crystal & symmetry & method & result \\
\hline
RbPaSe2 & No. 166 & r2SCAN+rVV10 & Pa-site μ_spin magnitude (incl. SOC) 1.26 Bohr magnetons \\
Eu2Au2Sn5 & P21/m & r2SCAN meta-GGA & Eu-site μ_spin magnitude (incl. SOC) 6.80 Bohr magnetons \\
Pt2MnGa & No. 123 & r2SCAN meta-GGA & Mn-site μ_spin magnitude (incl. SOC) 4.02 Bohr magnetons \\
Tl3MgNi2F9 & No. 164 & r2SCAN+U & Ni-site μ_spin magnitude (incl. SOC) 1.76 Bohr magnetons \\
KNa2PuCl6 & No. 146 & r2SCAN+U & Pu-site μ_spin magnitude (incl. SOC) 4.56 Bohr magnetons; total spin magnetic moment with spin-orbit coupling 4.85 μB per formula unit \\
FrGdO2 & No. 194 & r2SCAN meta-GGA & Gd-site μ_spin magnitude (incl. SOC) 6.85 Bohr magnetons \\
K3Bi2MnSe6 & No. 12 & r2SCAN+rVV10 & Mn-site μ_spin magnitude (incl. SOC) 3.96 Bohr magnetons; total spin magnetic moment with spin-orbit coupling 4.00 μB per formula unit \\
CuHgH2F6 & No. 14 & r2SCAN+U & Cu-site μ_spin magnitude (incl. SOC) 0.80 Bohr magnetons \\
Ac3NiAl2O9 & No. 164 & r2SCAN+U & Ni-site μ_spin magnitude (incl. SOC) 1.28 Bohr magnetons; total spin magnetic moment with spin-orbit coupling 1.00 μB per formula unit \\
Y6RuBi2 & No. 189 & r2SCAN+rVV10 & Ru-site μ_spin magnitude (incl. SOC) 0.17 Bohr magnetons; total spin magnetic moment with spin-orbit coupling 2.73 μB per formula unit \\
W2Mn3Si & No. 194 & r2SCAN meta-GGA & Mn-site μ_spin magnitude (incl. SOC) 1.90 Bohr magnetons \\
LaCoSn3 & No. 65 & r2SCAN meta-GGA & Co-site μ_spin magnitude (incl. SOC) 0.90 Bohr magnetons; total spin magnetic moment with spin-orbit coupling 0.87 μB per formula unit \\